Calculated properties

At the PBEsol level, substitutional Pb on the Ge site (Pb_Ge) in CuGe2Mg3Sc3 [P31m] (1-in-6 replacement) shows a substitution energy of 1.11 eV.